Simulation summary

ordered W0.5Mo0.5Se2 in P-6m2, +3% (0001) biaxial strain; vdW-DF-cx; energy relative to the unstrained cell: 23.65 meV/atom; mean in-plane stress, positive in tension: 5.801 GPa